CaAg₂S₂ (space group P3̄m1)
functional: SevenNet-0 (machine-learned potential)
bulk modulus B0: 57 GPa

CuZnF₅ (space group C2/c)
functional: PBEsol+DMFT
remark: not the ground state
max. long-lived d moment (PM state): 1.826 Bohr magnetons
largest instantaneous d-shell magnetic moment: 1.867 Bohr magnetons